DFT results

Calculations on an O atom (bonded to C, and to Ir of the surface) of intact adsorbed CoCp(CO)2 on clean Ir(111) (θ = 0.98 nm⁻²) with r2SCAN ΔSCF on r2SCAN+rVV10 geometries (remark: its lab check passed, but had no case like this; partly dissociated, with a bond stretched by over 18%; at best metastable, as a reacted form is lower) yield a core-level O 1s binding energy (from the Fermi level, calibrated to one measured line) of 530.40 eV.
With r2SCAN + spin-orbit coupling + Boltzmann transport with a constant mean free path, we obtain for Pd5ZnP in P4/mmm (r2SCAN structure) (remark: the same calculation in r2SCAN missed its lab check) an apparent carrier density from the size of the mean Hall coefficient at 295 K of 2.70 ×10²² cm⁻³ and a Hall mobility at 295 K per nm of mean free path of 1.50 cm²/(V s).
With transition-state theory on rev-vdW-DF2//r2SCAN+rVV10, we obtain for the reaction MoCl5 → MoCl4* + Cl* at a full inhibitor layer of pinacolborane (bound by HBpin → BC6H12O2* + ½ H2; 2.6 per nm²) on clean Mo(110) (cell footprint 1.54 nm², gas pressure set to 10 Pa) (remark: not checked against measurements; a product has no bond to the surface, and might desorb; an unconfirmed saddle; each molecule is taken to wait as the bound ion; with estimated vibrations) a log10 of the reverse rate constant in s⁻¹ (400 °C) of 0.3.
Calculations on Al/Co-terminated CoAl(110) with one Al atom 4.1 Å below the surface replaced by F (F shifts off the site during geometry optimization) with RPBE on rescaled rev-vdW-DF2 geometries (remark: the same calculation in rev-vdW-DF2 missed its lab check on pure metals) yield a substitution energy (F taken from gaseous HF minus ½ H2, Al returned to solid Al) of 5.52 eV.
Calculations on the etch step (*Ge)GeCl3 + Cl(g) → *Ge• + GeCl4(g) (Cl• breaking the last Ge-Ge back bond; once the site has reacted with 2 Cl2) on Ge(100)-(2×1), with one Cl on each dimer atom (1.28 nm² cell) with transition-state theory on HSE06-D3(BJ)//r2SCAN+rVV10 with a ωB97M-V cluster correction (remark: r2SCAN+rVV10 missed its lab check on barriers; includes the strain of a crowded layer; semilocal DFT tends to lower or remove radicals' barriers) yield a log10 of the rate constant of crossing the barrier in s⁻¹ (from the adsorbed state, 25 °C) of 3.6, a log10 of the rate constant of crossing the barrier in s⁻¹ (from the adsorbed state, 250 °C) of 7.3 and a log10 of the rate constant of crossing the barrier in s⁻¹ (from the adsorbed state, 600 °C) of 9.3.
Calculations on rock-salt niobium carbide in Fm$\bar{3}$m, #225 with r2SCAN + spin-orbit coupling + Boltzmann transport (remark: the same calculation in r2SCAN missed its lab check; the mean free path is too short for Boltzmann transport to be reliable) yield an electron mean free path at 295 K, as ρλ over the phonon-limited resistivity of 2.91 nm and a current-weighted electron mean free path at 295 K of 3.04 nm.
With HSE06-D3(BJ)//r2SCAN+rVV10, we obtain for the reaction In(TMEDA)* + 3 F* → In vacancy + InF3(TMEDA)(g) (TMEDA = tetramethylethylenediamine) at a top In atom (originally bonded to 6 F) on InF$_{3}$(01$\bar{1}$2) surface (1.17 nm² slab cell) (remark: not checked against measurements) a desorption energy of the etch product of 4.67 eV.
Calculations on interstitial fluorine in low-density amorphous InGaZnO$_{4}$ (4.75 g/cm³) (site-averaged, Fermi level at the conduction band minimum (n-type limit), ½F$_{2}$ reference) with HSE06 (relaxed in HSE06) (remark: a learned potential made the glass; not checked against measurements) yield a formation energy (charge -1) of -3.42 eV.